Calculated properties

crystal & space group & system & functional & remark & E$_{vac}$ − E$_{CBM}$ [eV] \\
\hline
ordered In$_{0.5}$Ga$_{0.5}$Te & P-3m1, no. 164 & isolated sheet, layer count 3 & HSE06+D3 & doubtful & 3.95 \\
(001) LaSbO$_{4}$ surface & C2/c, no. 15 & 6.1 Å thick layer & r2SCAN+D4 & - & 3.15 \\
(110) CaBi$_{2}$O$_{4}$ surface & Fdd2, no. 43 & 8.2 Å thick layer & HSE12s & - & 1.79 \\
(100) GaAl$_{2}$PSb$_{2}$ surface & Imm2, no. 44 & 8.4 Å thick layer & LDA & - & 4.33 \\
(11-20) KCaSbI$_{6}$ surface & P312, no. 149 & 15.7 Å thick layer & HSEsol & - & 3.85 \\
ordered W$_{0.2}$Mo$_{0.8}$S$_{2}$ & Cm, no. 8 & isolated sheet, 1-layer slab & HSE06+D3(BJ) & - & 4.16 \\
(010) Ba$_{2}$HgO$_{2}$Br$_{2}$ surface & C2/m, no. 12 & 4.2 Å thick layer & r2SCAN+D4 & - & 2.15 \\
LaRhNP & P4/nmm & (100) surface, 3.9 Å film & HSE & - & 2.64 \\
HgInPSe & R3m & (11-20) surface, 10.5 Å film & r²SCAN & - & 4.46 \\
Y$_{2}$O$_{3}$ & - & slab model of the (001) surface, thickness of about 13 Å, with substitution of the outermost Y by Sc & LDA & - & 2.53 \\
W$_{2}$SnS$_{4}$Se$_{2}$ & - & neutral tin-on-selenium antisite defect (8-fold site) in a sheet, simulation box of 27 atoms & GGA-PBEsol & doubtful & 4.96 \\
Ge2PtS2Te2 & C2/m & sheet, 2 layers & r²SCAN & - & 5.00 \\
Fr2NiCl6 & Fm-3m & (110) surface, 3.6 Å film & HSE & - & 5.02 \\
(100) Zn$_{6}$S$_{5}$Se surface & C2, no. 5 & 17.2 Å thick layer & HSE12 & - & 3.25 \\
(001) LiCrGe$_{2}$O$_{6}$ surface & C2/c, no. 15 & 10.2 Å thick layer & r2SCAN+rVV10 & - & 4.89 \\
(100) KGaPo$_{2}$ surface & I4/mcm, no. 140 & 8.7 Å thick layer & GGA-PBEsol & - & 3.87 \\
Ag2ClBr & Fmm2 & (010) surface, 17.7 Å film & PBEsol+D3(BJ) & - & 4.52 \\
Pb3SSeTe & C2/m & (100) surface, 13.0 Å film & r²SCAN & - & 3.63 \\
chalcopyrite AgInSe2 & I-42d & (110) surface, 10.7 Å film & GGA-PBEsol & - & 4.68 \\
CaNb2O6 & C2/m & (010) surface, 3.8 Å film & r²SCAN & - & 3.62 \\
(010) Ga$_{3}$Al$_{2}$NP$_{4}$ surface & Cm, no. 8 & 3.7 Å thick layer & LDA & - & 3.80 \\
ordered SnS$_{0.5}$Se$_{1.5}$ & Cm, no. 8 & isolated sheet, 1-layer slab & r2SCAN+D3(BJ) & doubtful & 5.18 \\
TiSn$_{4}$S$_{5}$Se$_{5}$ & Cm, no. 8 & isolated sheet, layer count 2 & HSE03 & doubtful & 5.57 \\
(010) In$_{3}$GaP$_{3}$Sb surface & Amm2, no. 38 & 16.7 Å thick layer & r²SCAN & - & 4.22 \\
(100) Li$_{2}$MgTiO$_{4}$ surface & I-4m2, no. 119 & 10.1 Å thick layer & r2SCAN+D3(BJ)-ATM & - & 3.57 \\
VCl$_{3}$ & C2/m, no. 12 & isolated sheet, 1-layer slab & HSE06+D3(BJ) & doubtful & 5.33 \\
(001) Ni$_{4}$ZnO$_{5}$ surface & Immm, no. 71 & 21.9 Å thick layer & HSE & not the ground state & 3.22 \\
Ba3GeO & Pnma & (001) surface, 14.9 Å film & HSE & - & 1.35 \\
(100) PbB$_{2}$Se$_{4}$ surface & I422, no. 97 & 11.1 Å thick layer & LDA & - & 4.25 \\
In3Ga2P5 & Imm2 & (100) surface, 8.0 Å film & WC & - & 4.07 \\
(101) BaCaPb surface & P4/nmm, no. 129 & 8.9 Å thick layer & r²SCAN & - & 3.58 \\
Mo2SSeTe2 & - & neutral Te vacancy (site 2 of 2) in a sheet, 36-atom cell & r2SCAN+D3(BJ) & doubtful & 4.35 \\